Computed values

r2SCAN+rVV10 gives Fr2TcBr6 (space group No. 225) an energy above the convex hull of 0.0 meV per atom, a calculated density of 5.46 g/cc and an energy of formation including the spin-orbit interaction of -1.336 eV atom⁻¹.
r2SCAN meta-GGA predicts that trilithium tantalate (Li3TaO4) (space group No. 12) has a calculated density of 5.92 g/cc.
r2SCAN meta-GGA gives ThZn2 (space group No. 191) a R(450 nm) of 69 %, a R(550 nm) of 71 %, a R(633 nm) of 69 % and a R(650 nm) of 68 %.
r2SCAN meta-GGA gives YBiCu2O2Se2 (space group No. 99) an in-plane (ab) electron effective mass of 0.18 m_e and an electron effective mass along [001] of 0.55 m_e.
r2SCAN meta-GGA predicts that BiCuO3 (space group P21/c) has a calculated minimum direct band gap of 0.98 eV and a calculated band gap including spin-orbit coupling of 0.64 eV.
r2SCAN meta-GGA gives Ba2AuZn2 (space group C2/m) a mean Bader atomic volume of barium of 31.3 Å³, a mean Bader atomic volume of gold of 33.8 Å³ and a mean Bader atomic volume of zinc of 29.1 Å³.
r2SCAN meta-GGA predicts that Sc2ZrRh3 (space group No. 123) has a Sc 3d PDOS per atom integrated over occupied states of 1.8, an E_F-referenced center of mass of the occupied Sc 3d partial DOS of -2.82 eV, a Zr 4d PDOS per atom integrated over occupied states of 2.9, an E_F-referenced center of mass of the occupied Zr 4d partial DOS of -3.28 eV, a Rh 4d PDOS per atom integrated over occupied states of 8.4 and an E_F-referenced center of mass of the occupied Rh 4d partial DOS of -3.16 eV.
r2SCAN+rVV10 predicts that Cs2Li2TiTe4 (space group No. 21) has a valence-band separation E_v1 − E_v2 of 0.73 eV.
HSE06 hybrid DFT gives C11H8Br3HgN3O (space group No. 12) a calculated minimum direct band gap of 2.83 eV, a calculated band gap including spin-orbit coupling of 2.83 eV and a calculated lowest direct bandgap including spin-orbit interaction of 2.85 eV.
r2SCAN meta-GGA gives La2IrZn5 (space group Cmcm) an absorptive part of the interband relative permittivity at 0.5 eV of 110, an absorptive part of the interband relative permittivity at 0.75 eV of 74, an absorptive part of the interband relative permittivity at 1 eV of 59, an absorptive part of the interband relative permittivity at 1.25 eV of 41, an absorptive part of the interband relative permittivity at 1.5 eV of 25 and an absorptive part of the interband relative permittivity at 2 eV of 17.
r2SCAN meta-GGA gives La4ScAg3 (space group No. 47) a La-5d N(E_F) per eV per La atom of 1.18, a La-4f N(E_F) per eV per La atom of 0.12, a Sc-3d N(E_F) per eV per Sc atom of 1.14 and an Ag-4d N(E_F) per eV per Ag atom of 0.077.
r2SCAN meta-GGA gives LuAlSi (space group Cmcm) a bulk modulus B_0 of 99 GPa.